Computed values

compound	symmetry	case	method	theoretical least direct gap [eV]	experiment
orthorhombic CaNaSb	Pnma	-	hybrid DFT (HSE06)	1.78	-
hexagonal Mo3Ni2O8	P6_3mc	-	hybrid DFT (HSE06)	2.79	-
triclinic Ti2HfGe3F18	P-1	-	hybrid DFT (HSE06)	5.17	-
cubic TcMg6O8	Fm-3m	-	hybrid DFT (HSE06)	3.67	-
HgV2O6	Pbcn	-	hybrid DFT (HSE06)	3.44	-
orthorhombic Bi2O3	Fdd2	spin-restricted	DFT (r2SCAN)	2.83	Bi2O3 (β, tetragonal, P-421c): band gap 2.58 eV
trigonal Sb2B3N3Te3	P321	-	hybrid DFT (HSE06)	1.16	-
monoclinic Ru2Zn2O5	C2/m	-	DFT (r2SCAN)	0.85	-